SnPb2SiGe4 (Amm2), -1.5% biaxial strain in the (010) plane by SevenNet-l3i5 (machine-learned potential) -> volume per atom 28.7 Å³ per atom
NaCaCoF6 (C2/c) by PBE+U -> formation energy -3.09 eV per atom